Computed values

Calculations on Ba2TeS (R-3m) (at 600 K) with r2SCAN+rVV10 yield a phonon frequency below which 50% of the heat is carried for a grain size of 100 nm of 50 cm⁻¹ and a phonon frequency below which 90% of the heat is carried for a grain size of 100 nm of 88 cm⁻¹.

Calculations on CeMo6S8 (R-3) (at 300 K) with r2SCAN meta-GGA yield a phonon frequency below which 50% of the heat is carried for a grain size of 100 nm of 70 cm⁻¹ and a phonon frequency below which 90% of the heat is carried for a grain size of 100 nm of 174 cm⁻¹.

With r2SCAN+rVV10, we obtain for RbVP2S7 (C2, #5) (at T = 600 K) a phonon frequency below which 50% of the heat is carried for a grain size of 100 nm of 56 cm⁻¹ and a phonon frequency below which 90% of the heat is carried for a grain size of 100 nm of 259 cm⁻¹.

Calculations on Co5MnSe8 (F-43m) (at 300 K) with r2SCAN meta-GGA yield a phonon frequency below which 50% of the heat is carried for a grain size of 100 nm of 69 cm⁻¹ and a phonon frequency below which 90% of the heat is carried for a grain size of 100 nm of 156 cm⁻¹.

With r2SCAN meta-GGA, we obtain for ZnB4O7 (Cmcm) (at 300 K) a phonon frequency below which 50% of the heat is carried for a grain size of 100 nm of 140 cm⁻¹ and a phonon frequency below which 90% of the heat is carried for a grain size of 100 nm of 495 cm⁻¹.

With r2SCAN meta-GGA, we obtain for Na2BaAl4Si4O16 (Iba2) (at 600 K) a phonon frequency below which 50% of the heat is carried for a grain size of 100 nm of 60 cm⁻¹ and a phonon frequency below which 90% of the heat is carried for a grain size of 100 nm of 429 cm⁻¹.

Calculations on W3MoTe2Se6 (P-6m2) (at 600 K) with r2SCAN+rVV10 yield a phonon frequency below which 50% of the heat is carried for a grain size of 100 nm of 76 cm⁻¹ and a phonon frequency below which 90% of the heat is carried for a grain size of 100 nm of 120 cm⁻¹.

Calculations on Ba3TeSe2 (P-3m1, #164) (at T = 300 K) with r2SCAN+rVV10 yield a phonon frequency below which 50% of the heat is carried for a grain size of 100 nm of 59 cm⁻¹ and a phonon frequency below which 90% of the heat is carried for a grain size of 100 nm of 93 cm⁻¹.

Calculations on CrBON (Pmc2_1, #26) (at T = 300 K) with r2SCAN meta-GGA yield a phonon frequency below which 50% of the heat is carried for a grain size of 100 nm of 208 cm⁻¹ and a phonon frequency below which 90% of the heat is carried for a grain size of 100 nm of 440 cm⁻¹.

With r2SCAN meta-GGA, we obtain for MgBe2N2 (P-3m1, #164) (at T = 600 K) a phonon frequency below which 50% of the heat is carried for a grain size of 100 nm of 290 cm⁻¹ and a phonon frequency below which 90% of the heat is carried for a grain size of 100 nm of 562 cm⁻¹.

With r2SCAN+U, we obtain for Ni2VO3(PO4) (Cm, #8) (at T = 300 K) a phonon frequency below which 50% of the heat is carried for a grain size of 100 nm of 80 cm⁻¹ and a phonon frequency below which 90% of the heat is carried for a grain size of 100 nm of 224 cm⁻¹.

Calculations on Mg2Ga2Se2S3 (P-3m1, #164) (at T = 600 K) with r2SCAN+rVV10 yield a phonon frequency below which 50% of the heat is carried for a grain size of 100 nm of 75 cm⁻¹ and a phonon frequency below which 90% of the heat is carried for a grain size of 100 nm of 148 cm⁻¹.

With r2SCAN+U, we obtain for nickel(II) sulfate (Pmn2_1, #31) (at T = 600 K) a phonon frequency below which 50% of the heat is carried for a grain size of 100 nm of 91 cm⁻¹ and a phonon frequency below which 90% of the heat is carried for a grain size of 100 nm of 200 cm⁻¹.

Calculations on Cs3Na2SnP3 (Cmce) (at 300 K) with r2SCAN+rVV10 yield a phonon frequency below which 50% of the heat is carried for a grain size of 100 nm of 30 cm⁻¹ and a phonon frequency below which 90% of the heat is carried for a grain size of 100 nm of 137 cm⁻¹.

With r2SCAN+rVV10, we obtain for CrGeSe3 (R-3, #148) (at T = 300 K) a phonon frequency below which 50% of the heat is carried for a grain size of 100 nm of 56 cm⁻¹ and a phonon frequency below which 90% of the heat is carried for a grain size of 100 nm of 101 cm⁻¹.

Calculations on GdBi2AuO6 (P2/m, #10) (at T = 600 K) with r2SCAN meta-GGA yield a phonon frequency below which 50% of the heat is carried for a grain size of 100 nm of 53 cm⁻¹ and a phonon frequency below which 90% of the heat is carried for a grain size of 100 nm of 290 cm⁻¹.

With r2SCAN meta-GGA, we obtain for ZnGa2Se4 (P-42m) (at 600 K) a phonon frequency below which 50% of the heat is carried for a grain size of 100 nm of 54 cm⁻¹ and a phonon frequency below which 90% of the heat is carried for a grain size of 100 nm of 106 cm⁻¹.

Calculations on Nb2Al (P42/mnm) (at 300 K) with r2SCAN meta-GGA yield a phonon frequency below which 50% of the heat is carried for a grain size of 100 nm of 94 cm⁻¹ and a phonon frequency below which 90% of the heat is carried for a grain size of 100 nm of 174 cm⁻¹.

Calculations on Sr2Ca2BiSbO (I4mm, #107) (at T = 300 K) with r2SCAN+rVV10 yield a phonon frequency below which 50% of the heat is carried for a grain size of 100 nm of 61 cm⁻¹ and a phonon frequency below which 90% of the heat is carried for a grain size of 100 nm of 215 cm⁻¹.

With r2SCAN+U, we obtain for Sc2CrVO6 (R3, #146) (at T = 300 K) a phonon frequency below which 50% of the heat is carried for a grain size of 100 nm of 129 cm⁻¹ and a phonon frequency below which 90% of the heat is carried for a grain size of 100 nm of 283 cm⁻¹.

Calculations on RbCr3S5 (C2/m, #12) (at T = 300 K) with r2SCAN meta-GGA yield a phonon frequency below which 50% of the heat is carried for a grain size of 100 nm of 107 cm⁻¹ and a phonon frequency below which 90% of the heat is carried for a grain size of 100 nm of 198 cm⁻¹.

Calculations on CaMn2P2 (P-3m1, #164) (at T = 600 K) with r2SCAN meta-GGA yield a phonon frequency below which 50% of the heat is carried for a grain size of 100 nm of 82 cm⁻¹ and a phonon frequency below which 90% of the heat is carried for a grain size of 100 nm of 153 cm⁻¹.

With r2SCAN+rVV10, we obtain for BaP (P-62m) (at 300 K) a phonon frequency below which 50% of the heat is carried for a grain size of 100 nm of 46 cm⁻¹ and a phonon frequency below which 90% of the heat is carried for a grain size of 100 nm of 103 cm⁻¹.

Calculations on MgSnAsP (Cc, #9) (at T = 600 K) with r2SCAN+rVV10 yield a phonon frequency below which 50% of the heat is carried for a grain size of 100 nm of 51 cm⁻¹ and a phonon frequency below which 90% of the heat is carried for a grain size of 100 nm of 140 cm⁻¹.

With r2SCAN+rVV10, we obtain for Cd4BeTe5 (I-4) (at 300 K) a phonon frequency below which 50% of the heat is carried for a grain size of 100 nm of 29 cm⁻¹ and a phonon frequency below which 90% of the heat is carried for a grain size of 100 nm of 84 cm⁻¹.

Calculations on RhSF (P3m1, #156) (at T = 300 K) with r2SCAN+rVV10 yield a phonon frequency below which 50% of the heat is carried for a grain size of 100 nm of 109 cm⁻¹ and a phonon frequency below which 90% of the heat is carried for a grain size of 100 nm of 179 cm⁻¹.

With r2SCAN+rVV10, we obtain for CrVS4 (P-6m2, #187) (at T = 600 K) a phonon frequency below which 50% of the heat is carried for a grain size of 100 nm of 126 cm⁻¹ and a phonon frequency below which 90% of the heat is carried for a grain size of 100 nm of 219 cm⁻¹.

Calculations on copper(II) chromite (I4_1/amd, #141) (at T = 300 K) with r2SCAN+U yield a phonon frequency below which 50% of the heat is carried for a grain size of 100 nm of 132 cm⁻¹ and a phonon frequency below which 90% of the heat is carried for a grain size of 100 nm of 334 cm⁻¹.

Calculations on BaSi(BO3)2 (R-3, #148) (at T = 600 K) with r2SCAN meta-GGA yield a phonon frequency below which 50% of the heat is carried for a grain size of 100 nm of 191 cm⁻¹ and a phonon frequency below which 90% of the heat is carried for a grain size of 100 nm of 545 cm⁻¹.

Calculations on MgP2 (P4_32_12, #96) (at T = 300 K) with r2SCAN meta-GGA yield a phonon frequency below which 50% of the heat is carried for a grain size of 100 nm of 76 cm⁻¹ and a phonon frequency below which 90% of the heat is carried for a grain size of 100 nm of 185 cm⁻¹.

Calculations on PdZrF6 (R-3) (at 300 K) with r2SCAN meta-GGA yield a phonon frequency below which 50% of the heat is carried for a grain size of 100 nm of 52 cm⁻¹ and a phonon frequency below which 90% of the heat is carried for a grain size of 100 nm of 126 cm⁻¹.

Calculations on MnVO3 (P-1) (at 600 K) with r2SCAN+U yield a phonon frequency below which 50% of the heat is carried for a grain size of 100 nm of 98 cm⁻¹ and a phonon frequency below which 90% of the heat is carried for a grain size of 100 nm of 315 cm⁻¹.